First-principles data

CuAl2CrTi2S8 (Cm)
functional: r²SCAN
net magnetic moment μ: 0.00 Bohr magnetons per atom